Calculated properties

HfGe2/GaSb(110) metal-semiconductor junction
functional: r²SCAN with HSE06 band edges
remark: this method failed a lab check: a barrier's change between two contacts on one III–V crystal; this method failed a lab check: a barrier's change between two nitrides or other such compounds on Si or Ge
φBn: 0.364 eV
φBp: 0.174 eV

Ti2C(110)/K3AuO(110) contact
functional: r²SCAN+rVV10 with HSE06 band edges
remark: this method failed a lab check: a barrier's change between two metals on one substrate
φBn: 0.000374 eV
φBp: 1.41 eV

monolayer MoSSe (S side down) on Fe(110)
functional: r²SCAN+rVV10 with HSE06 band edges
remark: this method failed a lab check: a barrier's change between two contacts, against spectra
φBn: 0.640 eV
φBp: 1.31 eV

ScAs(100)/InP(110) contact, lattice match 2
functional: r²SCAN+rVV10 with HSE06 band edges
remark: this method failed a lab check: a barrier's change between two metals on one substrate
φBn: 0.203 eV
φBp: 1.18 eV

TaO2(100)/hexagonal CuAlO2(11-20) contact
functional: r²SCAN+rVV10 with HSE06 band edges
remark: this method failed a lab check: a barrier's change between two metals on one substrate
φBn: 1.25 eV
φBp: 2.25 eV

Ta(110)/baddeleyite-type ZrO2(111) stack
functional: r²SCAN+rVV10 with HSE06 band edges
φBn: 1.09 eV

HoRh(100)/SrBi2Ta2O9(100) contact
functional: r²SCAN+rVV10 with HSE06 band edges
remark: this method failed a lab check: a barrier's change between two metals on one substrate; 4f levels left out
φBn: 0.162 eV
φBp: 3.57 eV

Ag(100)/CaS(100) contact
functional: r²SCAN+rVV10 with HSE06 band edges
remark: this method failed a lab check: a barrier's change between two metals on one substrate
φBn: 1.11 eV
φBp: 2.28 eV

P63/mmc Re(10-10) on R-3c TeO3(11-20)
functional: r²SCAN+rVV10 with HSE06 band edges
remark: this method failed a lab check: a barrier's change between two metals on one substrate
φBn: -0.203 eV
φBp: 3.35 eV

Ag/ZnSe(001) metal-semiconductor junction
functional: r²SCAN with HSE06 band edges
remark: this method failed a lab check: a barrier's change between two contacts on one III–V crystal; this method failed a lab check: a barrier's change between two nitrides or other such compounds on Si or Ge
φBn: 1.31 eV
φBp: 0.978 eV
experimental value: Ag on ZnSe: Schottky barrier for electrons 1.21 eV (300 K, n-type; average where reported values spread)

Ru(0001)/Zr-terminated CaZrO3(010) stack
functional: r²SCAN+rVV10 with HSE06 band edges
φBn: 2.35 eV

RuO2/InAlAs2(110) metal-semiconductor junction
functional: r²SCAN with HSE06 band edges
remark: this method failed a lab check: a barrier's change between two contacts on one III–V crystal; this method failed a lab check: a barrier's change between two nitrides or other such compounds on Si or Ge
φBn: 0.756 eV
φBp: 0.604 eV